Calculated properties

Calculations on Bi4PO4Cl in C2/m with GGA-PBE yield a computed lowest direct bandgap of 0.466 eV. With GGA-PBEsol, we obtain for C$_{\mathrm{N}}$ in lithium nitridoborate in I4$_1$/amd, No. 141 (1 of 8 replaced) a lattice parameter a of 6.554 Å, a unit-cell edge length c of 10.54 Å, an average nearest-neighbor distance at the doped site of 1.449 Å and a relative change in volume per atom of 2.938 %. With GGA-PBEsol, we obtain for Vac$_{\mathrm{B}}$[0] in ditungsten boride in I4/mcm, No. 140 (supercell of 24 atoms, under tungsten-rich conditions) a defect formation energy of 1.1 eV. Calculations on As substituting for S in LiGaS2 in I-42d (1 in 16) with GGA-PBE yield a net magnetic moment of the simulation cell (spin only) of 1 Bohr magnetons and a max. atomic spin moment m$_s$ of 0.290 Bohr magnetons. Calculations on the (10-10) surface of 4H-silicon carbide (5.3-Å-thick slab passivated with hydrogen) with HSE06@PBE yield an EA of 1.5 eV. With PBE0@PBE, we obtain for an ultrathin sheet of 4H-tin(IV) sulfide in P6$_3$mc, No. 186 (1 layer thick) a computed lowest direct bandgap of 3.394 eV. Experimentally, bulk SnS2 (CdI2 type, P-3m1) has a smallest direct gap of 2.88 eV (single crystal, forbidden direct transitions, optical absorption). With optB88-vdW, we obtain for Si$_2$CGe in P6$_3$mc, No. 186 an average volume per atom of 16 A^3/atom. Calculations on the (111) surface of TaRu$_3$ in Pm-3m, No. 221 (d$_{slab}$ = 4.5 Å) with GGA-PBE (remark: doubtful: it includes the strain energy of another functional's geometry) yield a surface energy per unit area of 2.3 J/m2. Calculations on Ga$_2$AlAs$_2$N in Pm, No. 6 with revPBE+D3(BJ) (remark: doubtful: it includes the strain energy of another functional's geometry) yield a ΔE$_{mix}$ vs. Pm Ga$_2$AlN$_3$ and Pm Ga$_2$AlAs$_3$ of 219.7 meV atom⁻¹. With DFT-LDA, we obtain for Hf$_2$Ge in I4/mcm, No. 140 (with -2% equibiaxial strain applied parallel to (001)) a density of states N(E) averaged over approximately E$_F$ ± 0.4 eV of 0.497 states/eV per atom. Calculations on the (11-20) surface of MgZnSe2 in R3m (8.2 Å film) with RPBE (remark: doubtful: it includes the strain energy of another functional's geometry) yield a surface energy per unit area of 0.3 J/m2. With MACE-MPA-0 (machine-learned potential), we obtain for ordered Hf$_{0.5}$Zr$_{0.5}$SnSi$_2$O$_8$ in P-4m2, No. 115 an average volume per atom of 11 A^3/atom.